Relaxed structures from a DFT study of Cu substituting for Al at the Σ5 (210)[001] symmetric tilt grain boundary in CsCl-type RuAl

They can include metastable forms and reference structures, such as a clean host or a free molecule. Learned potentials proposed many of the starting structures, and made any amorphous part.

A periodic cell (Al101CuRu102), relaxed in r2SCAN with the first 36 atoms held:
204
Lattice="8.9491 0 0 0 13.3405 0 0 0 23.1187" pbc="T T T"
Al 1.492 8.792 0.239
Al 4.475 8.792 0.239
Al 7.458 8.792 0.239
Ru 0 10.866 0.193
Ru 2.983 10.866 0.193
Ru 5.966 10.866 0.193
Al 1.492 2.019 0.323
Al 4.475 2.019 0.323
Al 7.458 2.019 0.323
Ru 0 4.009 0.529
Ru 2.983 4.009 0.529
Ru 5.966 4.009 0.529
Al 1.492 5.805 1.626
Al 4.475 5.805 1.626
Al 7.458 5.805 1.626
Al 1.492 12.457 1.63
Al 4.475 12.457 1.63
Al 7.458 12.457 1.63
Ru 0 7.885 1.984
Ru 2.983 7.885 1.984
Ru 5.966 7.885 1.984
Al 1.492 3.628 21.249
Al 4.475 3.628 21.249
Al 7.458 3.628 21.249
Ru 0 8.159 21.508
Ru 2.983 8.159 21.508
Ru 5.966 8.159 21.508
Ru 0 1.497 21.608
Ru 2.983 1.497 21.608
Ru 5.966 1.497 21.608
Al 1.492 12.789 22.153
Al 4.475 12.789 22.153
Al 7.458 12.789 22.153
Ru 1.492 6.187 22.344
Ru 4.475 6.187 22.344
Ru 7.458 6.187 22.344
Ru 0 1.168 2.053
Ru 2.983 1.168 2.053
Ru 5.966 1.168 2.053
Al 1.492 3.219 2.715
Al 4.475 3.219 2.715
Al 7.458 3.219 2.715
Al 1.492 9.86 2.739
Al 4.475 9.86 2.739
Al 7.457 9.86 2.739
Ru 0 5.167 3.467
Ru 2.983 5.167 3.467
Ru 5.966 5.167 3.467
Ru 0 11.796 3.463
Ru 2.983 11.796 3.463
Ru 5.966 11.797 3.464
Al 1.492 0.493 4.094
Al 4.475 0.494 4.094
Al 7.458 0.494 4.094
Al 1.492 7.201 4.061
Al 4.475 7.201 4.061
Al 7.457 7.201 4.061
Ru 0.001 2.49 4.709
Ru 2.982 2.491 4.709
Ru 5.966 2.49 4.709
Ru 0 9.169 4.726
Ru 2.984 9.169 4.726
Ru 5.966 9.169 4.726
Al 1.491 4.461 5.452
Al 4.475 4.46 5.454
Al 7.457 4.46 5.454
Al 1.492 11.109 5.522
Al 4.475 11.109 5.522
Al 7.458 11.109 5.523
Ru 2.985 6.505 6.057
Ru 5.966 6.505 6.059
Ru 8.947 6.505 6.056
Ru 0 13.133 6.075
Ru 2.984 13.132 6.075
Ru 5.966 13.134 6.077
Al 1.492 1.816 6.704
Al 4.473 1.818 6.702
Al 7.459 1.818 6.702
Al 1.491 8.493 6.704
Al 4.475 8.493 6.708
Al 7.456 8.493 6.708
Ru 0.001 3.796 7.442
Ru 2.982 3.797 7.442
Ru 5.966 3.795 7.444
Ru 0 10.397 7.554
Ru 2.983 10.396 7.554
Ru 5.966 10.397 7.554
Al 1.491 5.823 7.968
Al 4.475 5.819 7.978
Al 7.457 5.819 7.978
Al 1.492 12.483 8.034
Al 4.476 12.481 8.036
Al 7.457 12.481 8.036
Ru 2.986 1.161 8.724
Ru 5.966 1.165 8.723
Ru 8.946 1.16 8.724
Ru 0.001 7.787 8.811
Ru 2.982 7.787 8.811
Ru 5.965 7.783 8.815
Al 1.492 3.074 9.461
Al 4.473 3.081 9.465
Al 7.459 3.081 9.465
Al 1.492 9.712 9.689
Al 4.477 9.711 9.691
Al 7.455 9.711 9.69
Ru 0.011 5.179 9.955
Ru 2.973 5.179 9.955
Ru 5.967 5.176 9.963
Ru 0 11.838 10.043
Ru 2.983 11.838 10.043
Ru 5.966 11.841 10.047
Al 1.492 0.537 10.598
Al 4.48 0.547 10.598
Al 7.453 0.547 10.598
Ru 1.49 7.148 10.793
Ru 4.465 7.147 10.794
Ru 7.465 7.147 10.794
Ru 0.005 2.449 11.696
Ru 2.977 2.449 11.695
Ru 5.965 2.484 11.764
Al 1.492 4.528 11.837
Al 4.453 4.547 11.806
Al 7.48 4.547 11.806
Al 1.492 11.332 11.883
Al 4.471 11.335 11.884
Al 7.46 11.335 11.884
Ru -0.001 9.346 12.087
Ru 2.983 9.346 12.087
Ru 5.966 9.346 12.084
Al 1.491 0.935 13.214
Al 4.453 0.907 13.2
Al 7.478 0.906 13.2
Al 1.492 7.56 13.188
Al 4.479 7.553 13.187
Al 7.454 7.552 13.187
Ru 5.966 5.466 13.533
Ru 2.985 5.497 13.562
Ru 8.947 5.497 13.562
Ru 0.004 12.195 13.611
Ru 2.979 12.195 13.612
Ru 5.966 12.197 13.604
Cu 1.491 3.427 14.117
Al 4.471 3.49 14.284
Al 7.461 3.489 14.284
Al 1.491 10.14 14.275
Al 4.479 10.141 14.272
Al 7.453 10.142 14.272
Ru 5.966 1.549 15.024
Ru 2.987 8.197 15.025
Ru 5.966 8.185 15.029
Ru 8.945 8.197 15.025
Ru 0.001 1.559 15.074
Ru 2.981 1.56 15.074
Al 4.474 6.145 15.617
Al 7.459 6.144 15.617
Al 1.492 6.163 15.608
Al 1.491 12.849 15.662
Al 4.478 12.853 15.655
Al 7.453 12.852 15.655
Ru 0.034 4.157 16.228
Ru 2.95 4.157 16.229
Ru 5.966 4.18 16.275
Ru 2.985 10.857 16.267
Ru 5.966 10.858 16.266
Ru 8.948 10.857 16.267
Al 1.492 8.883 17.01
Al 4.474 8.885 17.013
Al 7.458 8.885 17.013
Al 1.492 2.228 17.115
Al 4.484 2.242 17.092
Al 7.448 2.242 17.092
Ru 2.988 0.204 17.642
Ru 5.966 0.209 17.643
Ru 8.944 0.204 17.641
Ru -0.001 6.83 17.608
Ru 2.985 6.83 17.608
Ru 5.966 6.833 17.61
Al 4.463 4.842 18.241
Al 7.47 4.842 18.24
Al 1.492 4.841 18.25
Al 1.492 11.521 18.261
Al 4.477 11.521 18.262
Al 7.455 11.521 18.262
Ru 0 9.542 18.999
Ru 2.983 9.543 18.999
Ru 5.966 9.543 18.999
Ru 2.986 2.944 19.113
Ru 8.946 2.944 19.113
Ru 5.967 2.953 19.114
Al 1.492 7.519 19.523
Al 4.475 7.518 19.526
Al 7.458 7.518 19.525
Al 1.491 0.858 19.602
Al 4.477 0.859 19.602
Al 7.456 0.859 19.602
Ru 0 12.172 20.284
Ru 2.983 12.172 20.284
Ru 5.966 12.173 20.287
Ru 0 5.554 20.358
Ru 2.984 5.554 20.358
Ru 5.966 5.552 20.358
Al 1.492 10.256 21.022
Al 4.475 10.256 21.022
Al 7.457 10.255 21.021

A periodic cell (Al101CuRu102), relaxed in r2SCAN with the first 36 atoms held:
204
Lattice="8.9491 0 0 0 13.3405 0 0 0 23.1187" pbc="T T T"
Al 1.492 8.792 0.239
Al 4.475 8.792 0.239
Al 7.458 8.792 0.239
Ru 0 10.866 0.193
Ru 2.983 10.866 0.193
Ru 5.966 10.866 0.193
Al 1.492 2.019 0.323
Al 4.475 2.019 0.323
Al 7.458 2.019 0.323
Ru 0 4.009 0.529
Ru 2.983 4.009 0.529
Ru 5.966 4.009 0.529
Al 1.492 5.805 1.626
Al 4.475 5.805 1.626
Al 7.458 5.805 1.626
Al 1.492 12.457 1.63
Al 4.475 12.457 1.63
Al 7.458 12.457 1.63
Ru 0 7.885 1.984
Ru 2.983 7.885 1.984
Ru 5.966 7.885 1.984
Al 1.492 3.628 21.249
Al 4.475 3.628 21.249
Al 7.458 3.628 21.249
Ru 0 8.159 21.508
Ru 2.983 8.159 21.508
Ru 5.966 8.159 21.508
Ru 0 1.497 21.608
Ru 2.983 1.497 21.608
Ru 5.966 1.497 21.608
Al 1.492 12.789 22.153
Al 4.475 12.789 22.153
Al 7.458 12.789 22.153
Ru 1.492 6.187 22.344
Ru 4.475 6.187 22.344
Ru 7.458 6.187 22.344
Ru 0 1.167 2.052
Ru 2.983 1.167 2.052
Ru 5.966 1.166 2.052
Al 1.492 3.216 2.716
Al 4.475 3.216 2.716
Al 7.457 3.216 2.716
Al 1.492 9.856 2.744
Al 4.475 9.858 2.741
Al 7.457 9.858 2.741
Ru 0 5.164 3.467
Ru 2.983 5.164 3.467
Ru 5.966 5.164 3.468
Ru 0 11.794 3.463
Ru 2.983 11.794 3.463
Ru 5.966 11.794 3.463
Al 1.491 0.491 4.094
Al 4.475 0.492 4.094
Al 7.458 0.492 4.094
Al 1.492 7.197 4.063
Al 4.477 7.199 4.059
Al 7.455 7.199 4.059
Ru 0.002 2.488 4.712
Ru 2.982 2.488 4.711
Ru 5.966 2.488 4.71
Ru 2.986 9.163 4.729
Ru 5.966 9.164 4.729
Ru 8.947 9.163 4.729
Al 1.491 4.458 5.454
Al 4.475 4.454 5.456
Al 7.457 4.454 5.457
Al 1.492 11.101 5.521
Al 4.475 11.103 5.523
Al 7.458 11.103 5.523
Ru 2.992 6.5 6.054
Ru 5.966 6.499 6.059
Ru 8.939 6.5 6.054
Ru 0 13.126 6.074
Ru 2.983 13.126 6.074
Ru 5.966 13.128 6.075
Al 1.492 1.812 6.705
Al 4.472 1.813 6.7
Al 7.46 1.813 6.7
Al 1.491 8.484 6.701
Al 4.484 8.486 6.718
Al 7.447 8.486 6.718
Ru 5.965 3.785 7.444
Ru 0.001 3.793 7.451
Ru 2.982 3.793 7.451
Ru 0.002 10.385 7.554
Ru 2.981 10.385 7.554
Ru 5.966 10.395 7.553
Al 1.491 5.827 7.944
Al 4.488 5.813 7.986
Al 7.444 5.813 7.986
Al 1.492 12.473 8.031
Al 4.475 12.471 8.033
Al 7.457 12.471 8.033
Ru 2.987 1.151 8.719
Ru 5.966 1.15 8.72
Ru 8.945 1.151 8.719
Ru 2.983 7.775 8.808
Ru 5.965 7.771 8.85
Ru 8.947 7.775 8.807
Al 1.491 3.047 9.511
Al 4.486 3.067 9.469
Al 7.446 3.067 9.469
Al 1.491 9.687 9.698
Al 4.475 9.696 9.69
Al 7.457 9.697 9.69
Ru 0.037 5.158 9.922
Ru 2.946 5.157 9.921
Ru 5.966 5.163 9.981
Ru 2.984 11.822 10.039
Ru 5.966 11.831 10.047
Ru 8.948 11.822 10.039
Al 1.492 0.511 10.583
Al 4.481 0.535 10.595
Al 7.451 0.535 10.595
Ru 1.491 7.083 10.776
Ru 4.422 7.114 10.811
Ru 7.508 7.114 10.811
Ru 2.985 2.389 11.705
Ru 8.946 2.389 11.705
Ru 5.965 2.516 11.759
Cu 1.492 4.527 11.844
Al 4.397 4.538 11.802
Al 7.535 4.538 11.803
Al 1.491 11.319 11.881
Al 4.475 11.318 11.882
Al 7.456 11.318 11.882
Ru 2.985 9.334 12.082
Ru 5.966 9.324 12.068
Ru 8.946 9.334 12.083
Al 1.491 0.876 13.185
Al 4.476 0.894 13.182
Al 7.455 0.894 13.182
Al 4.475 7.542 13.194
Al 7.457 7.542 13.194
Al 1.492 7.554 13.176
Ru 5.966 5.456 13.513
Ru 0.01 5.506 13.584
Ru 2.973 5.506 13.584
Ru 2.984 12.18 13.61
Ru 5.966 12.178 13.606
Ru 8.947 12.18 13.61
Al 1.492 3.492 14.22
Al 4.476 3.495 14.285
Al 7.456 3.495 14.285
Al 1.491 10.132 14.276
Al 4.474 10.13 14.271
Al 7.457 10.13 14.271
Ru 0.002 1.557 15.018
Ru 2.98 1.557 15.018
Ru 5.965 1.552 15.019
Ru 2.985 8.192 15.033
Ru 5.966 8.187 15.026
Ru 8.947 8.192 15.032
Al 4.483 6.147 15.612
Al 7.449 6.147 15.612
Al 1.492 6.162 15.632
Al 1.491 12.858 15.653
Al 4.475 12.86 15.651
Al 7.457 12.86 15.651
Ru 0.005 4.179 16.268
Ru 2.978 4.179 16.269
Ru 5.966 4.176 16.276
Ru 2.984 10.862 16.265
Ru 5.966 10.86 16.264
Ru 8.948 10.862 16.265
Al 1.492 8.891 17.012
Al 4.476 8.89 17.012
Al 7.457 8.89 17.012
Al 1.492 2.238 17.077
Al 4.473 2.237 17.077
Al 7.459 2.237 17.077
Ru 0 0.214 17.637
Ru 2.982 0.213 17.637
Ru 5.966 0.214 17.636
Ru 2.986 6.841 17.614
Ru 5.966 6.839 17.61
Ru 8.947 6.841 17.614
Al 1.492 4.849 18.256
Al 4.472 4.848 18.254
Al 7.461 4.848 18.254
Al 1.492 11.528 18.258
Al 4.475 11.529 18.258
Al 7.457 11.529 18.258
Ru 0 9.549 18.998
Ru 2.984 9.549 18.998
Ru 5.966 9.549 18.999
Ru 0.001 2.946 19.109
Ru 2.983 2.946 19.109
Ru 5.967 2.949 19.109
Al 1.492 7.522 19.526
Al 4.476 7.522 19.527
Al 7.457 7.523 19.527
Al 1.492 0.863 19.597
Al 4.475 0.864 19.596
Al 7.457 0.864 19.596
Ru 0 12.176 20.284
Ru 2.983 12.176 20.284
Ru 5.966 12.176 20.285
Ru 0 5.555 20.361
Ru 2.984 5.555 20.361
Ru 5.966 5.554 20.361
Al 1.492 10.258 21.021
Al 4.475 10.258 21.022
Al 7.458 10.258 21.022

A periodic cell (Al101CuRu102), relaxed in r2SCAN with the first 36 atoms held:
204
Lattice="8.9491 0 0 0 13.3405 0 0 0 23.1187" pbc="T T T"
Al 1.492 8.792 0.239
Al 4.475 8.792 0.239
Al 7.458 8.792 0.239
Ru 0 10.866 0.193
Ru 2.983 10.866 0.193
Ru 5.966 10.866 0.193
Al 1.492 2.019 0.323
Al 4.475 2.019 0.323
Al 7.458 2.019 0.323
Ru 0 4.009 0.529
Ru 2.983 4.009 0.529
Ru 5.966 4.009 0.529
Al 1.492 5.805 1.626
Al 4.475 5.805 1.626
Al 7.458 5.805 1.626
Al 1.492 12.457 1.63
Al 4.475 12.457 1.63
Al 7.458 12.457 1.63
Ru 0 7.885 1.984
Ru 2.983 7.885 1.984
Ru 5.966 7.885 1.984
Al 1.492 3.628 21.249
Al 4.475 3.628 21.249
Al 7.458 3.628 21.249
Ru 0 8.159 21.508
Ru 2.983 8.159 21.508
Ru 5.966 8.159 21.508
Ru 0 1.497 21.608
Ru 2.983 1.497 21.608
Ru 5.966 1.497 21.608
Al 1.492 12.789 22.153
Al 4.475 12.789 22.153
Al 7.458 12.789 22.153
Ru 1.492 6.187 22.344
Ru 4.475 6.187 22.344
Ru 7.458 6.187 22.344
Ru 5.966 1.166 2.049
Ru 0.001 1.166 2.05
Ru 2.983 1.166 2.051
Al 1.492 3.217 2.716
Al 4.475 3.217 2.715
Al 7.458 3.217 2.715
Al 1.492 9.856 2.742
Al 4.475 9.857 2.741
Al 7.458 9.857 2.741
Ru 0 5.164 3.467
Ru 2.983 5.164 3.467
Ru 5.966 5.164 3.467
Ru 0 11.793 3.462
Ru 2.983 11.793 3.462
Ru 5.966 11.794 3.461
Al 1.492 0.49 4.093
Al 4.475 0.492 4.087
Al 7.458 0.492 4.087
Al 1.492 7.198 4.061
Al 4.475 7.198 4.06
Al 7.458 7.198 4.06
Ru 0 2.485 4.709
Ru 2.983 2.485 4.708
Ru 5.966 2.486 4.707
Ru 0 9.164 4.729
Ru 2.984 9.164 4.729
Ru 5.966 9.164 4.727
Al 1.491 4.454 5.452
Al 4.474 4.453 5.453
Al 7.458 4.453 5.453
Al 1.492 11.103 5.52
Al 4.475 11.101 5.521
Al 7.458 11.101 5.521
Ru 2.984 6.498 6.057
Ru 5.966 6.497 6.055
Ru 8.947 6.499 6.057
Ru 2.99 13.129 6.068
Ru 5.966 13.129 6.066
Ru 8.943 13.129 6.068
Al 1.492 1.808 6.702
Al 4.475 1.811 6.704
Al 7.457 1.811 6.704
Al 1.492 8.481 6.704
Al 4.478 8.485 6.708
Al 7.453 8.485 6.708
Ru 0.002 3.782 7.443
Ru 2.98 3.782 7.443
Ru 5.966 3.787 7.441
Ru 0 10.388 7.564
Ru 2.983 10.388 7.564
Ru 5.966 10.388 7.551
Al 1.491 5.818 7.97
Al 4.474 5.813 7.971
Al 7.458 5.812 7.97
Al 1.492 12.493 7.996
Al 4.504 12.479 8.028
Al 7.428 12.479 8.029
Ru 0.002 1.142 8.731
Ru 2.981 1.141 8.732
Ru 5.966 1.161 8.731
Ru 2.983 7.788 8.813
Ru 5.966 7.765 8.824
Ru 8.948 7.788 8.813
Al 1.492 3.054 9.47
Al 4.471 3.065 9.464
Al 7.462 3.065 9.464
Al 4.501 9.699 9.7
Al 7.431 9.699 9.7
Al 1.491 9.688 9.754
Ru 0.003 5.161 9.943
Ru 2.981 5.162 9.944
Ru 5.966 5.158 9.948
Ru 0.012 11.794 9.963
Ru 2.971 11.794 9.962
Ru 5.966 11.833 10.084
Al 1.492 0.486 10.613
Al 4.47 0.524 10.595
Al 7.463 0.524 10.595
Ru 1.489 7.132 10.787
Ru 4.465 7.13 10.802
Ru 7.466 7.13 10.801
Ru -0.001 2.449 11.745
Ru 2.983 2.449 11.744
Ru 5.966 2.464 11.756
Al 1.492 4.529 11.797
Al 4.473 4.53 11.795
Al 7.46 4.531 11.795
Al 4.392 11.345 11.886
Al 7.54 11.346 11.886
Cu 1.492 11.451 11.892
Ru 0.013 9.303 12.023
Ru 2.97 9.303 12.022
Ru 5.966 9.381 12.074
Al 1.491 0.877 13.196
Al 4.463 0.872 13.193
Al 7.468 0.872 13.193
Al 1.492 7.533 13.183
Al 4.484 7.561 13.18
Al 7.449 7.561 13.18
Ru 2.985 5.466 13.533
Ru 5.966 5.467 13.53
Ru 8.947 5.466 13.532
Ru 5.966 12.177 13.583
Ru 0.009 12.184 13.701
Ru 2.974 12.184 13.701
Al 1.491 10.117 14.192
Al 1.492 3.487 14.299
Al 4.475 3.486 14.293
Al 7.457 3.486 14.293
Al 4.488 10.131 14.261
Al 7.444 10.131 14.261
Ru 2.985 1.551 15.034
Ru 5.966 1.554 15.016
Ru 8.946 1.551 15.033
Ru 0.002 8.191 15.018
Ru 2.981 8.191 15.017
Ru 5.966 8.182 15.024
Al 1.492 6.146 15.609
Al 4.474 6.147 15.607
Al 7.458 6.147 15.607
Al 1.491 12.877 15.698
Al 4.497 12.861 15.669
Al 7.435 12.861 15.669
Ru 0 4.179 16.279
Ru 2.984 4.178 16.279
Ru 5.966 4.18 16.278
Ru 0.005 10.856 16.252
Ru 2.978 10.856 16.252
Ru 5.966 10.854 16.266
Al 1.492 8.886 17.006
Al 4.473 8.889 17.006
Al 7.459 8.889 17.006
Al 1.492 2.237 17.086
Al 4.478 2.237 17.083
Al 7.454 2.237 17.083
Ru 5.966 0.213 17.649
Ru 0 6.841 17.604
Ru 2.983 6.841 17.604
Ru 5.966 6.84 17.607
Ru 2.988 0.214 17.65
Ru 8.944 0.214 17.65
Al 1.492 4.852 18.259
Al 4.475 4.852 18.259
Al 7.458 4.852 18.259
Al 1.492 11.525 18.257
Al 4.472 11.524 18.256
Al 7.46 11.524 18.256
Ru 0 9.549 18.994
Ru 2.983 9.549 18.994
Ru 5.966 9.548 18.996
Ru 0 2.947 19.111
Ru 2.984 2.947 19.111
Ru 5.966 2.949 19.113
Al 1.492 7.522 19.523
Al 4.475 7.522 19.523
Al 7.458 7.522 19.523
Al 1.492 0.864 19.601
Al 4.476 0.865 19.604
Al 7.457 0.865 19.604
Ru 0 12.173 20.284
Ru 2.983 12.173 20.284
Ru 5.966 12.173 20.285
Ru 0.001 5.556 20.361
Ru 2.983 5.556 20.361
Ru 5.966 5.555 20.362
Al 1.492 10.255 21.02
Al 4.475 10.256 21.021
Al 7.458 10.256 21.021

A slab (Al101CuRu102, net moment 3.1 μB), relaxed in r2SCAN with the first 36 atoms held:
204
Lattice="8.9491 0 0 0 13.3405 0 0 0 34.93" pbc="T T F"
Al 1.495 3.651 14.6
Al 4.478 3.651 14.6
Al 7.461 3.651 14.6
Ru 0.003 8.196 14.879
Ru 2.986 8.196 14.879
Ru 5.969 8.196 14.879
Ru 0.003 1.522 14.97
Ru 2.986 1.522 14.97
Ru 5.969 1.522 14.97
Al 1.495 12.817 15.51
Al 4.478 12.817 15.51
Al 7.461 12.817 15.51
Ru 1.495 6.225 15.707
Ru 4.478 6.225 15.707
Ru 7.461 6.225 15.707
Ru 0.003 10.901 16.637
Ru 2.986 10.901 16.637
Ru 5.969 10.901 16.637
Al 1.495 8.833 16.731
Al 4.478 8.833 16.731
Al 7.461 8.833 16.731
Al 1.495 2.046 16.805
Al 4.478 2.046 16.805
Al 7.461 2.046 16.805
Ru 0.003 4.036 16.999
Ru 2.986 4.036 16.999
Ru 5.969 4.036 16.999
Al 1.495 5.83 18.106
Al 4.478 5.83 18.106
Al 7.461 5.83 18.106
Al 1.495 12.474 18.094
Al 4.478 12.474 18.094
Al 7.461 12.474 18.094
Ru 0.003 7.904 18.471
Ru 2.986 7.904 18.471
Ru 5.969 7.904 18.471
Al 1.494 0.699 6.54
Al 4.478 0.699 6.54
Al 7.461 0.699 6.54
Al 1.495 7.336 6.501
Al 4.478 7.336 6.501
Al 7.461 7.336 6.501
Ru 0.003 5.449 7.019
Ru 2.986 5.449 7.019
Ru 5.969 5.449 7.019
Ru 0.003 12.149 7.021
Ru 2.986 12.149 7.021
Ru 5.969 12.149 7.021
Al 1.495 3.527 7.738
Al 4.478 3.527 7.737
Al 7.461 3.527 7.737
Al 1.495 10.203 7.707
Al 4.478 10.203 7.707
Al 7.461 10.203 7.707
Ru 0.003 1.567 8.327
Ru 2.986 1.567 8.327
Ru 5.969 1.567 8.327
Ru 0.003 8.224 8.272
Ru 2.986 8.224 8.272
Ru 5.969 8.224 8.272
Al 1.495 6.177 9.002
Al 4.478 6.177 9.002
Al 7.461 6.177 9.002
Al 1.495 12.86 9.025
Al 4.478 12.86 9.025
Al 7.461 12.86 9.025
Ru 0.003 4.186 9.704
Ru 2.986 4.186 9.704
Ru 5.969 4.186 9.704
Ru 0.003 10.868 9.675
Ru 2.986 10.868 9.675
Ru 5.969 10.868 9.675
Al 1.495 8.877 10.322
Al 4.478 8.877 10.322
Al 7.461 8.877 10.322
Al 1.495 2.233 10.421
Al 4.478 2.233 10.421
Al 7.461 2.233 10.421
Ru 0.004 0.225 11
Ru 2.986 0.225 11
Ru 5.97 0.225 11
Ru 0.004 6.862 10.974
Ru 2.986 6.862 10.974
Ru 5.97 6.862 10.974
Al 4.478 4.877 11.65
Al 7.461 4.877 11.65
Al 1.495 11.549 11.64
Al 4.478 11.549 11.641
Al 7.461 11.549 11.641
Al 1.495 4.877 11.65
Ru 0.004 9.561 12.336
Ru 2.986 9.561 12.336
Ru 5.97 9.56 12.336
Ru 0.004 2.963 12.469
Ru 2.987 2.963 12.469
Ru 5.97 2.963 12.469
Al 1.495 7.555 12.891
Al 4.478 7.555 12.891
Al 7.461 7.555 12.891
Al 1.495 0.892 12.957
Al 4.478 0.892 12.957
Al 7.461 0.892 12.957
Ru 0.003 12.207 13.645
Ru 2.986 12.207 13.645
Ru 5.969 12.207 13.645
Ru 0.003 5.592 13.73
Ru 2.986 5.592 13.73
Ru 5.97 5.592 13.73
Al 1.495 10.282 14.361
Al 4.478 10.282 14.361
Al 7.461 10.282 14.361
Ru 0.003 1.187 18.534
Ru 2.986 1.187 18.534
Ru 5.969 1.188 18.535
Al 1.495 3.24 19.2
Al 4.477 3.24 19.198
Al 7.462 3.24 19.198
Al 1.495 9.863 19.254
Al 4.478 9.864 19.252
Al 7.461 9.864 19.252
Ru 0.004 5.192 19.943
Ru 2.986 5.192 19.943
Ru 5.97 5.19 19.939
Ru 0.004 11.814 19.917
Ru 2.986 11.814 19.917
Ru 5.97 11.814 19.918
Al 1.495 0.504 20.58
Al 4.478 0.503 20.579
Al 7.461 0.503 20.579
Al 1.495 7.207 20.568
Al 4.479 7.206 20.567
Al 7.46 7.206 20.567
Ru 0.003 2.507 21.192
Ru 2.987 2.506 21.192
Ru 5.97 2.504 21.189
Ru 0 9.167 21.225
Ru 2.99 9.167 21.225
Ru 5.97 9.167 21.227
Al 1.495 4.488 21.913
Al 4.483 4.49 21.905
Al 7.456 4.49 21.905
Al 1.495 11.142 21.945
Al 4.479 11.143 21.945
Al 7.461 11.143 21.945
Ru 0.001 6.512 22.585
Ru 2.99 6.512 22.585
Ru 5.97 6.508 22.582
Ru 0.003 13.146 22.569
Ru 2.987 13.146 22.569
Ru 5.969 13.143 22.567
Al 1.495 1.826 23.178
Al 4.486 1.821 23.182
Al 7.454 1.821 23.182
Al 1.495 8.497 23.207
Al 4.49 8.493 23.226
Al 7.449 8.492 23.226
Ru 3.003 3.827 23.878
Ru 5.97 3.823 23.885
Ru 8.935 3.827 23.878
Ru 0.003 10.447 23.939
Ru 2.988 10.447 23.939
Ru 5.97 10.453 23.945
Al 1.495 5.815 24.514
Al 4.485 5.827 24.534
Al 7.455 5.827 24.534
Al 1.495 12.46 24.57
Al 4.482 12.457 24.572
Al 7.458 12.457 24.572
Ru 2.999 1.115 25.168
Ru 5.97 1.109 25.189
Ru 8.942 1.115 25.168
Ru 0.013 7.799 25.339
Ru 2.979 7.799 25.339
Ru 5.97 7.786 25.383
Al 1.495 3.051 25.748
Al 4.504 3.07 25.827
Al 7.436 3.07 25.828
Al 1.496 9.873 25.916
Al 4.483 9.855 25.924
Al 7.458 9.855 25.924
Ru 0.038 5.053 26.514
Ru 2.952 5.053 26.514
Ru 5.97 5.132 26.534
Ru 2.997 11.897 26.659
Ru 5.971 11.913 26.681
Ru 8.945 11.897 26.659
Al 1.496 0.544 27.144
Al 4.46 0.59 27.207
Al 7.481 0.59 27.207
Ru 1.496 7.06 27.264
Ru 4.379 7.059 27.331
Ru 7.56 7.059 27.331
Ru 0.081 2.602 27.79
Ru 2.912 2.602 27.79
Ru 5.97 2.575 27.873
Ru 0.032 9.119 27.889
Ru 2.961 9.119 27.89
Ru 5.971 9.051 27.871
Al 4.437 4.499 28.431
Al 7.504 4.497 28.431
Al 4.489 11.014 28.424
Al 7.452 11.013 28.424
Al 1.496 11.068 28.429
Cu 1.495 4.656 28.526
